Computed values

vdW-DF2 gives VSb3S8 [R-3m, no. 166] (lattice fixed to that of VSb3Se8) a magnetic moment of 0.0 μB/atom. r²SCAN predicts that cupric chromate (CuCrO4) [Cmcm, no. 63] (ε_[100] = -0.8%, uniaxial) has a magnetic moment of 0.2 μB/atom. r²SCAN gives Sr2FeCuO4 [C2/m, no. 12] a magnetic moment of 0.0 μB/atom. PBEsol+SOC predicts that UNi5Si3 [P4/mmm, no. 123] (remark: doubtful) has a magnetic moment of 0.0 μB/atom. OFR2 gives MnMo5 [Cmmm, no. 65] (remark: not the ground state) a magnetic moment of 0.4 μB/atom. SOGGA gives Mn2Co3Al [P-3m1, no. 164] a magnetic moment of 1.3 μB/atom. r2SCAN+rVV10 predicts that SrCu3O4 [Cmmm, no. 65] has a magnetic moment of 0.1 μB/atom. r²SCAN predicts that TaMnRu6 [P4/mmm] (remark: doubtful) has a magnetic moment of 0.1 μB/atom. DFT-LDA gives CrO [P42/mmc] (-2.4% biaxial strain in the (001) plane) a magnetic moment of 0.0 μB/atom. PBEsol+SOC predicts that U2AsN2 [P-3m1, no. 164] (remark: doubtful) has a magnetic moment of 0.4 μB/atom. GGA-PBEsol predicts that TaCoPt2Al4 [P4/mmm] (on the lattice of TaCoNi2Al4) has a magnetic moment of 0.0 μB/atom. mBEEF predicts that V2CoNiSi2 [P-4m2, no. 115] (remark: doubtful) has a magnetic moment of 0.2 μB/atom. GGA-PBEsol predicts that Ba2FePbC6 [P4/mmm, no. 123] has a magnetic moment of 0.3 μB/atom. TASK predicts that Mn3FePt4 [P4/mmm] (remark: not the ground state) has a magnetic moment of 2.2 μB/atom. GGA-PBEsol gives GeMnSe4 [C2/m, no. 12] a magnetic moment of 0.5 μB/atom. HSE predicts that Ca3CoO [Pm-3m, no. 221] (uud state) has a magnetic moment of 0.0 μB/atom.